Computed values

r2SCAN run on hexagonal Y3RuIn3Ge2 (P-62m) finished: magnitude of e²qQ/h at the Ge site = 36.8 MHz, highest nuclear quadrupole resonance frequency of germanium = 6.13 MHz